{"formula": "Ge:B (Fd-3m, [B] = 3.4×10²⁰ cm⁻³, 0.781% of Ge sites)", "case": "periodically repeated neutral dopants, lattice constants fixed at the undoped r2SCAN values, no SOC, L-point conduction band edge", "xc": "DFT-r2SCAN", "remark": "the same calculation in HSE06 missed its lab check; the band edge that is followed isn't the host's outermost in this method", "calculated change in the gap between the host-like VBM and CBM on doping [eV]": -0.015}
{"formula": "Hf-substituted R3m InGaZnO4 (Ga-site fraction 6.25%, dopant density 7.7×10²⁰ cm⁻³)", "case": "non-SOC calculation, crystal with distinct Ga and Zn layers, ordered array of charge-neutral dopants, undoped lattice constants from r2SCAN", "xc": "DFT-r2SCAN", "remark": "the same calculation in HSE06 missed its lab check", "calculated change in the gap between the host-like VBM and CBM on doping [eV]": 0.047}
{"formula": "crystalline InGaZnO4 (R3m) at a substitutional Ta doping level of 3.1×10²¹/cm³ (In-site fraction 25%)", "case": "non-SOC calculation, crystal with distinct Ga and Zn layers, ordered array of charge-neutral dopants, undoped lattice constants from r2SCAN", "xc": "LAK on r2SCAN geometries", "remark": "the same calculation in HSE06 missed its lab check", "calculated change in the gap between the host-like VBM and CBM on doping [eV]": -0.001}
{"formula": "ZnO (space group P63mc) doped with 2.6×10²¹ cm⁻³ Ca (6.25% of the Zn sublattice)", "case": "periodic dopants in the neutral charge state, lattice vectors of the r2SCAN-relaxed undoped host, spin-orbit effects omitted", "xc": "LAK on r2SCAN geometries", "remark": "the same calculation in HSE06 missed its lab check", "calculated change in the gap between the host-like VBM and CBM on doping [eV]": 0.164}
{"formula": "As-doped 2H-WSe2 (P63/mmc) with 2.08% of Se sites substituted (6.7×10²⁰ cm⁻³)", "case": "layered crystal in bulk form, neutral dopant superlattice, r2SCAN+rVV10 cell parameters of the undoped host, SOC excluded", "xc": "r2SCAN on r2SCAN+rVV10 geometries", "remark": "the same calculation in HSE06 missed its lab check", "calculated change in the gap between the host-like VBM and CBM on doping [eV]": -0.051}
{"formula": "bulk InP (F-43m) in which Bi substitutes for 6.25% of the P (N_Bi = 1.2×10²¹ cm⁻³)", "case": "periodically repeated neutral impurity, at the pure host's r2SCAN+rVV10 lattice constants, SOC not included", "xc": "LAK on r2SCAN geometries", "remark": "the same calculation in HSE06 missed its lab check", "calculated change in the gap between the host-like VBM and CBM on doping [eV]": -0.225}
{"formula": "Si (Fd-3m) with Bi on 0.463% of the Si sites (2.3×10²⁰ cm⁻³)", "case": "periodic array of neutral dopants, at the undoped r2SCAN lattice, no spin-orbit coupling", "xc": "DFT-r2SCAN", "remark": "the same calculation in HSE06 missed its lab check", "calculated change in the gap between the host-like VBM and CBM on doping [eV]": -0.020}
{"formula": "GaN (space group P63mc) doped with 2.7×10²¹ cm⁻³ Si (6.25% of the Ga sublattice)", "case": "periodic dopants in the neutral charge state, lattice vectors of the r2SCAN-relaxed undoped host, spin-orbit effects omitted", "xc": "TASK on r2SCAN geometries", "remark": "the same calculation in HSE06 missed its lab check", "calculated change in the gap between the host-like VBM and CBM on doping [eV]": -0.127}
{"formula": "antimony-doped SiGe (F-43m) with a dopant concentration of 8.7×10²⁰ atoms/cm³ (3.7% of the silicon replaced)", "case": "ordered alloy phase, periodic dopants in the neutral charge state, undoped r2SCAN lattice vectors, spin-orbit effects omitted", "xc": "TASK on r2SCAN geometries", "remark": "the same calculation in HSE06 missed its lab check", "calculated change in the gap between the host-like VBM and CBM on doping [eV]": -0.033}
{"formula": "Nb-doped 2H-MoS2 (P63/mmc) with 4.17% of Mo sites substituted (7.7×10²⁰ cm⁻³)", "case": "layered crystal in bulk form, neutral dopant superlattice, r2SCAN+rVV10 cell parameters of the undoped host, SOC excluded", "xc": "LAK on r2SCAN+rVV10 geometries", "remark": "the same calculation in HSE06 missed its lab check", "calculated change in the gap between the host-like VBM and CBM on doping [eV]": -0.047}
{"formula": "Sn-substituted R3m InGaZnO4 (In-site fraction 4%, dopant density 4.9×10²⁰ cm⁻³)", "case": "non-SOC calculation, crystal with distinct Ga and Zn layers, ordered array of charge-neutral dopants, undoped lattice constants from r2SCAN", "xc": "LAK on r2SCAN geometries", "remark": "the same calculation in HSE06 missed its lab check", "calculated change in the gap between the host-like VBM and CBM on doping [eV]": -0.049}
{"formula": "P-4m2 phase of Si3Ge with indium substituted for 6.25% of its germanium atoms (7.5×10²⁰ dopants per cm³)", "case": "ordered alloy phase, periodic dopants in the neutral charge state, undoped r2SCAN lattice vectors, spin-orbit effects omitted", "xc": "LAK on r2SCAN geometries", "remark": "the same calculation in HSE06 missed its lab check", "calculated change in the gap between the host-like VBM and CBM on doping [eV]": -0.111}
{"formula": "Si (Fd-3m) with In on 1.56% of the Si sites (7.7×10²⁰ cm⁻³)", "case": "periodic array of neutral dopants, at the undoped r2SCAN lattice, no spin-orbit coupling", "xc": "LAK on r2SCAN geometries", "remark": "the same calculation in HSE06 missed its lab check", "calculated change in the gap between the host-like VBM and CBM on doping [eV]": -0.170}
{"formula": "Si3Ge (P-4m2) with Sn on 1.56% of the Ge sites (1.9×10²⁰ cm⁻³)", "case": "ordered alloy, periodic array of neutral dopants, at the undoped r2SCAN lattice, no spin-orbit coupling", "xc": "LAK on r2SCAN geometries", "remark": "the same calculation in HSE06 missed its lab check", "calculated change in the gap between the host-like VBM and CBM on doping [eV]": -0.009}
{"formula": "GaN (P63mc) with Mg on 2.08% of the Ga sites (9.2×10²⁰ cm⁻³)", "case": "periodic array of neutral dopants, at the undoped r2SCAN lattice, no spin-orbit coupling", "xc": "HSE06 on r2SCAN geometries", "remark": "this method missed its lab check", "calculated change in the gap between the host-like VBM and CBM on doping [eV]": -0.022}
{"formula": "sulfur-doped InAs (F-43m) with a dopant concentration of 2.8×10²⁰ atoms/cm³ (1.56% of the arsenic replaced)", "case": "periodically repeated neutral impurity, at the pure host's r2SCAN+rVV10 lattice constants, SOC not included", "xc": "DFT-r2SCAN", "remark": "the same calculation in HSE06 missed its lab check", "calculated change in the gap between the host-like VBM and CBM on doping [eV]": -0.023}